non-crystalline InGaZnO4, Zn atom (with a share of the trapped electrons; neighbours O at 2.03, 2.04, 2.09 and 2.26 Å; nearest metal In at 2.64 Å; 1.91 Å from the defect) at an O vacancy (charge 0; the missing O was bonded to 1 In, 1 Ga and 2 Zn; nearest metals In at 1.7 Å, Zn at 1.9 Å, Zn at 2.1 Å, Ga at 2.6 Å and In at 3.3 Å)
functional: r2SCAN
remark: such values missed their lab check; a learned potential made the glass
quadrupole coupling C_Q of ⁶⁷Zn: -12.8 MHz
field-gradient asymmetry η: 0.74

bare W(110) surface, reaction [C5H4N]* + MoO2Cl2 → Cl* + [C5H4N]MoO2Cl* at a full inhibitor layer of pyridine (bound by pyridine → C5H4N* + ½ H2; 4.7 per nm²), less one molecule per cell,, surface cell area 1.48 nm²
functional: rev-vdW-DF2//r2SCAN+rVV10
remark: not checked against measurements
reaction energy (from the separated reactants to the adsorbed products): -2.23 eV

C3H6NO2⁻(aq), singlet; ligand, in any protonation state: L-alaninate
functional: ωB97M-V/SMD//B3LYP-D4 with 12 explicit outer waters
mean total intrinsic atomic orbital charge on the outer waters: -0.45 e

ordinary near-interface As–As bond in Al2O3/In0.5Ga0.5As(001) (As-terminated substrate), 1.2 Å into the In0.5Ga0.5As from interface 1, the upper As-terminated (001) face of In0.5Ga0.5As against Al2O3, total charge 0, reaction: among the atoms of As-As + HF, a step that breaks As-As, Al-O and F-H and forms As-As, As-H, Al-F and Al-F
functional: RPBE + transition-state theory with a kT/h prefactor
remark: one path at one site in one model; a more direct path may be much lower; an end point may not be fully relaxed; the path dips below its start; not checked against measurements
log10 of the zero-point-corrected forward rate per second (at 125 °C): 9.6
log10 of the zero-point-corrected forward rate per second (at 400 °C): 11.2

one K atom on a perfect, vacancy-free 1T-TiS2 ML sheet (freestanding)
functional: HSE06+rVV10 on r2SCAN+rVV10 geometries
remark: not checked against measurements
barrier to pass through the sheet from where it lands: 6.19 eV

OSG network (SiCOH) of composition Si22C22O33H66 with as many CH3 groups as silicon atoms, one CH4 molecule, saddle-point configuration at the limiting constriction of one cell, centered 1.88 Å from the nearest atom of the unperturbed glass matrix, minimum contact distance 2.06 Å (H to H)
functional: r2SCAN+rVV10
remark: the glass is a bond-switching model; what the saddle joins is unconfirmed; the top is approximate, as no saddle converged
harmonic wavenumber of the guest with the glass held still (13th highest mode): 140 cm-1
harmonic wavenumber of the guest with the glass held still (14th highest mode): 100 cm-1

Si-terminated (021) surface of C49-TiSi2 containing one B-on-Ti point defect at a depth of 4.2 Å, axes a < c < b, B relaxes off the site
functional: rev-vdW-DF2
remark: this method missed its lab check on pure metals; the real surface would probably be partly covered by its own adatoms; metastable, as a structure with a displaced host atom lies lower
substitution energy (B taken from gaseous BH3 minus 3/2 H2, Ti returned to solid Ti): 3.29 eV

corundum (Al2O3), O-O pair (O_i–O_i), charge +1, spin 1/2, about C1 symmetry, nucleus: O with 1 O at 1.39 Å and 2 Al at 1.80 to 1.83 Å, part of the defect, 2.14 Å from the atom with the most spin
functional: HSE06
isotropic ¹⁷O hyperfine coupling a: -1.84 MHz
axial ¹⁷O hyperfine coupling b (A∥ = a + 2b): -9.73 MHz
quadrupole coupling eQVzz/h of ¹⁷O: -17.0 MHz
field-gradient asymmetry η: 0.26
net spin on the atom (in its Voronoi cell): 0.053 electrons
net s spin on the atom (in its PAW sphere): 0.001 electrons

Ru2Al3 [I4/mmm]
functional: r2SCAN
remark: not checked against measurements; uses lower magnetic states in which it wasn't relaxed
Schottky defect formation energy per formula unit (defects far apart): 11.22 eV
antisite pair formation energy (defects far apart): 3.69 eV
Ru Frenkel pair formation energy (defects far apart): 8.48 eV
Al Frenkel pair formation energy (defects far apart): 7.63 eV

MgO(100) (initially clean) + 11.4 HF(ads) per nm², 1.41 nm² supercell
functional: r2SCAN+rVV10
remark: a rebuilt layer, which a real surface needn't reach
mean Bader charge before the modification (lifted surface Mg bonded to 2 F of the added atoms): 1.74 e
mean Bader charge after the modification (lifted surface Mg bonded to 2 F of the added atoms): 1.77 e
mean length of the intact back bonds to O before the modification (lifted surface Mg bonded to 2 F of the added atoms): 2.098 Å
mean length of the intact back bonds to O after the modification (lifted surface Mg bonded to 2 F of the added atoms): 2.042 Å

cubic Ta [Im-3m], isolated [110] wire in vacuum, 0.63 nm in diameter,, 8 atoms per unit cell
functional: r2SCAN
remark: magnetic here, unlike the bulk, perhaps spuriously; functionals differ widely on its moments; its moments gain little, and may vanish with more k-points
density of states at the Fermi level: 0.617 states/(eV atom)

(2×2)-O/Ru(0001) (0.25 ML, hcp hollow), I atom (bonded to 3 Ru of the surface; one of 3 alike) of reacted TiI4 (split into ITi (on O and Ru) and 3 × I (on Ru)), adsorbed at an areal density of 0.99/nm²
functional: r2SCAN on r2SCAN+rVV10 geometries
remark: other products may be lower
Bader charge of I (ground state): -0.06 e
Bader charge of I (with the core hole, counting its charge): 0.15 e
adsorbate's gain of Bader electrons with the core hole (which overstates the charge transfer): 0.84
range of the initial-state I 3d5/2 shifts over the like atoms (highest less lowest): 0.46 eV

pair of neutral Sr and I atoms in vacuum, lowest-energy electronic solution found, vs. two non-interacting atoms
functional: scalar-relativistic MP2
remark: not checked against measurements
interaction energy (0.4 Å apart): 5502.8 eV
interaction energy (0.45 Å apart): 3923.9 eV
interaction energy (0.5 Å apart): 2905.8 eV
interaction energy (0.6 Å apart): 1696.2 eV
interaction energy (0.7 Å apart): 1015.1 eV
interaction energy (0.8 Å apart): 616.6 eV

pair of neutral Al and Ni atoms in vacuum, lowest-energy electronic solution found, head-on encounter, energy as ECM
functional: scalar-relativistic ωB97M-V
remark: not checked against measurements
distance of closest approach (at 1 eV): 1.641 Å
distance of closest approach (at 3 eV): 1.528 Å
distance of closest approach (at 10 eV): 1.330 Å
distance of closest approach (at 30 eV): 1.111 Å
distance of closest approach (at 100 eV): 0.875 Å
distance of closest approach (at 300 eV): 0.663 Å

bare Cu(111) surface, reaction Ru(EtCp)2 → C14H17Ru* + H* (by C-H scission; Ru(EtCp)2 = bis(ethylcyclopentadienyl)ruthenium) at a full inhibitor layer of acetylacetone (enol) (bound by Hacac → C5H7O2* + ½ H2; 2.7 per nm²), less one molecule per cell,, 10 Pa gas pressure, 1.48 nm² cell
functional: transition-state theory on optB88-vdW//r2SCAN+rVV10
remark: not checked against measurements; assumes that the H is carried off; the inhibitors move aside, over an unknown barrier; with estimated vibrations
log10 of the net rate per site in s⁻¹, ignoring competing reactions (150 °C): -9.8
log10 of the net rate per site in s⁻¹, ignoring competing reactions (250 °C): -8.1
log10 of the net rate per site in s⁻¹, ignoring competing reactions (350 °C): -6.8

CdCl2-type NiI2
functional: RPBE//rev-vdW-DF2
remark: not checked against measurements; open d shells are described poorly without a U
harmonic enthalpy of formation at 298 K (from solid Ni and I2 gas at 1 bar): -0.108 eV/atom